DFT results

Calculations on AlMe2Cl adsorbed on fluorinated wurtzite ZnO(10-10), with 11.9 F per nm² (adsorbed without dissociation, 0.75/nm²) with RPBE-D3//r²SCAN+rVV10 (remark: not checked against measurements; counts from the monomer, though the vapour can be largely dimers; the surface is metastable, as it has a lower form; at best metastable, as a reacted form is lower in r2SCAN+rVV10; a bond of the surface opens) yield a ΔE<sub>ads</sub> (negative means binding) of -1.57 eV.
With RPBE, we obtain for a Ga dangling bond (backed by two As and one O) near the interface of Al2O3 on cation-terminated In0.5Ga0.5As(001) (0.5 Å into the In0.5Ga0.5As from interface 2, the lower cation-terminated (001) face of In0.5Ga0.5As against Al2O3, total charge 0, reaction: among the atoms of Ga• + HF, a step that breaks In-As, In-F, Al-O and O-H and forms Ga-F, In-H and Al-F) (remark: one path at one site in one model; a more direct path may be much lower; not checked against measurements) an apparent activation energy relative to the separated neutral dangling bond and gas-phase HF of 0.83 eV.
Calculations on HfCl4 adsorbed on a full inhibitor layer of 1,2,4-triazole (bound by triazole → C2H3N3*; 2.7 per nm²) on bare W(110) (1.48 nm² cell, gas at 10 Pa) with transition-state theory on r²SCAN+rVV10 (remark: not checked against measurements; with estimated vibrations) yield a log₁₀ of the equilibrium fractional surface coverage of the undissociated molecule at 250 °C, reactions excluded of 0.0.
Calculations on C1 La3 Tl1 in Pm-3m (geometry optimized at the r²SCAN level) with HSE06 yield a v<sub>F</sub> (Fermi-surface average) of 3.37 ×10⁵ m/s.
With PBEsol ΔSCF on r²SCAN+rVV10 geometries, we obtain for a C atom (bonded to 3 H and C) of intact adsorbed butanal on half-monolayer (2×1) phase of O in triply coordinated sites on Mo(110) (adsorption density 0.89 nm⁻²) (remark: not checked against measurements; the hole is probably overscreened in this small cell) a core-level C 1s binding-energy shift (relative to C bonded to 3 H and C in gaseous butanal, after adding the adsorbate-free surface's work function) of -1.00 eV.
Calculations on Ba2 Bi1 in I4/mmm (geometry optimized at the r²SCAN level) with LAK (remark: without dispersion, so weakly bound layers or chains may lie too far apart) yield a v<sub>F</sub> (Fermi-surface average) of 3.88 ×10⁵ m/s.
Calculations on the band of the antisymmetric C-H stretch of CH2 bonded to C and Si (mixed with the antisymmetric C-H stretch of CH2 bonded to two C; one mode per cell) at the reacting site after the step O-H* + Si(nPr)(OMe)3 → O-Si(nPr)(OMe)2* + MeOH on amorphous SiO<sub>2</sub> with a surface OH density of 4.1 nm⁻² (lateral cell size 1.5 nm²) with PBEsol (remark: one small patch, and a learned potential made the glass; the product may have lower forms) yield an average interatomic distance in the bonds that stretch of 1.109 Å.
With RPBE//r²SCAN+rVV10, we obtain for aniline adsorbed on pristine Cu(110) (lateral cell area: 1.08 nm²) (remark: not checked against measurements) a molecular adsorption energy (negative if bound) of 0.38 eV.
Calculations on gaseous Ge(CF3) (name: (trifluoromethyl)germanium) with ωB97M-V//ωB97X-D3(BJ) yield a Ge 4p AO contribution to the ionized MO (vertical ionization) of 92 %, a share of the vertical-ionization hole orbital not accounted for by the isolated atoms' occupied shells of 4 % and an RMS radius of the vertically ionized orbital of 1.6 Å.
With LAK on r²SCAN geometries, we obtain for an O atom (bonded to 2 Ga and 1 Zn at 1.82 to 1.97 Å) in a-InGaZnO (In:Ga:Zn = 1:2:1) (defect-free, melt-quenched sample 4) (remark: such values missed their lab check; a learned potential made the glass) a ¹⁷O NMR quadrupolar coupling parameter C_Q of 4.81 MHz.
Calculations on the point defect Mg<sub>Ge</sub> in Ge1 Si3 in P-4m2 (ordered phase of the alloy) with r²SCAN with HSE06 band edges (remark: a charge may not be stable; this method missed its lab check) yield a (-/2-) level relative to the valence band maximum of 0.76 eV and a (-/2-) level's depth below the conduction band minimum of 0.17 eV.
With transition-state theory on r²SCAN+rVV10 (no better than guessing on published processes), we obtain for the initial uptake of HfCl4 after the inhibitor ethanol (100 Pa; a full layer wherever it stays) on bare Mo(110) surface relative to amorphous SiO<sub>2</sub> with 4.1 OH nm⁻² (precursor supplied at 10 Pa) (remark: this method missed its lab check on sticking probabilities; first steps on ideal surfaces, not a film's selectivity; one patch of a glass that a learned potential made; the slab has a lower form; this approach missed its lab check on selectivity; uptake on Mo(110) is rough) a log10 of the relative uptake rate on Mo(110) versus SiO<sub>2</sub> at 150 °C of -10.6, a log10 of the relative uptake rate on Mo(110) versus SiO<sub>2</sub> at 250 °C of -9.4 and a log10 of the relative uptake rate on Mo(110) versus SiO<sub>2</sub> at 350 °C of -8.6.
With CCSD(T)//ωB97X-D3(BJ), we obtain for the gas-phase dissociative ionization e⁻ + SiF2Br → SiFBr + F⁺ + 2 e⁻ (remark: not checked against measurements) a thermochemical reaction threshold ΔE(0 K) of 21.92 eV.
With RPBE//r²SCAN+rVV10, we obtain for MoCl5 adsorbed on pristine Pt(111) (lateral cell area: 1.07 nm²) (remark: not checked against measurements; includes a change of the surface's moments; its electronic state is in doubt) a molecular adsorption energy (negative if bound) of -0.42 eV.
With RPBE//rev-vdW-DF2, we obtain for the elementary step Al(N(CH<sub>3</sub>)<sub>2</sub>)3Cl* → Al(N(CH<sub>3</sub>)<sub>2</sub>)3* + Cl* over the Al–Co-terminated (110) surface of CoAl (remark: this method puts whole depositions too far uphill) a ΔE<sub>rxn</sub> (species adsorbed separately) of -0.93 eV.
With RPBE, we obtain for an O vacancy near the interface of HfO2/SiO2 on Si0.75Ge0.25(001) strained to Si (2.6 Å into the amorphous SiO2 from interface 1, the upper (001) face of Si0.75Ge0.25 against SiO2, total charge 0, reaction: among the atoms of Si-Si + H2, a step that breaks H-H and forms Hf-O, Si-H and Si-H) (remark: one path at one site in one model; a more direct path may be much lower; the reactants have a lower arrangement; not checked against measurements) a forward reaction barrier of 1.43 eV.